Formula & Symmetry & Case & Method & Remark & E_rel (q = +1, from the q = 0 geometry) [eV] & Dimensionless Huang–Rhys coupling constant S for the defect relaxing in charge state +1 from its charge 0 geometry & Accepting-mode phonon energy ħΩ for charge state +1, along the +1/0 configuration coordinate [meV] & E_rel (q = 0, from the q = +1 geometry) [eV] & Dimensionless Huang–Rhys coupling constant S for the defect relaxing in charge state 0 from its charge +1 geometry & Accepting-mode phonon energy ħΩ for charge state 0, along the +1/0 configuration coordinate [meV] \\
\hline
alpha-quartz silica & P3221, trigonal & substitutional S impurity at the O site, spin state with total moment 1 μB for defect charge +1 and 0 μB for defect charge 0 & HSE & such values missed their lab check & 1.03 & 19 & 42 & 1.10 & 19 & 47 \\